At the SG4 level, a neutral Mg vacancy (4-fold site) in Mg4PdBi (C2/c) (24-atom cell) shows a density of states within about 0.4 eV of the Fermi level of 0.364 states/eV per atom.

According to HSE06, Ta₅Nb₃N₁₂ (Pm) (remark: doubtful: the cells may differ in a second way, such as a distortion that only some of them made, so their differences needn't come from the stated change) has a density of states within about 0.4 eV of the Fermi level of 0.188 states/eV per atom.

According to GFN1-xTB (tight binding), Ge8Si5C3 (Cm) has a density of states within about 0.4 eV of the Fermi level of 0.185 states/eV per atom.

According to PBEsol, La₆Ga₂BC (Cm) has a density of states within about 0.4 eV of the Fermi level of 0.891 states/eV per atom.

At the r²SCAN level, In_Mo (3-fold site) in HfMoCN (P31m) (substitution level 1/9) shows a density of states within about 0.4 eV of the Fermi level of 0.304 states/eV per atom.

According to r²SCAN, Ba₄BiSe₂ (I4₁/amd) (remark: doubtful: the average over energy may be far from the value at the Fermi level itself, and can even change the other way) has a density of states within about 0.4 eV of the Fermi level of 0.648 states/eV per atom.

According to PBEsol, Sc₅NO₅ (C2/m) has a density of states within about 0.4 eV of the Fermi level of 0.239 states/eV per atom.

According to LDA (VWN), Rh7In (Fm-3m) has a density of states within about 0.4 eV of the Fermi level of 1.115 states/eV per atom.

At the PBEsol level, neutral V_Si in Ta₄CoSi (P4/mcc) (supercell of 24 atoms) shows a density of states within about 0.4 eV of the Fermi level of 0.868 states/eV per atom.

According to HSE06, neutral Zn_Ga in BaZnGa (P6₃/mmc) (supercell of 24 atoms) has a density of states within about 0.4 eV of the Fermi level of 0.672 states/eV per atom.

According to HSE06, neutral V_Hf (site 2 of 2) in Hf₄MoC₅ (R-3m) (supercell of 30 atoms) has a density of states within about 0.4 eV of the Fermi level of 0.324 states/eV per atom.

At the optB88-vdW level, A15 Ta₃Sn shows a density of states within about 0.4 eV of the Fermi level of 1.004 states/eV per atom.

At the r2SCAN+SOC level, neutral V_Sn (site 2 of 2) in MgSn₃ (I4/mmm) (supercell of 32 atoms) shows a density of states within about 0.4 eV of the Fermi level of 0.482 states/eV per atom.

At the HSE06 level, In₄Al₂N₃AsP₂ (R3) shows a density of states within about 0.4 eV of the Fermi level of 0.181 states/eV per atom.

At the r²SCAN level, Fe_Mn (next to 8 Mn) in Mn₃Co (Fm-3m) (substitution level 1/24) shows a density of states within about 0.4 eV of the Fermi level of 0.969 states/eV per atom, a spin polarisation near the Fermi level of 1.29 %, a net spin moment of the cell of 86.08 μB and a largest spin moment on one atom of 3.425 μB.

According to BEEF-vdW, neutral Vac_W (site 2 of 4) in VW₇ (P4/mmm) (supercell of 32 atoms) has a density of states within about 0.4 eV of the Fermi level of 0.516 states/eV per atom.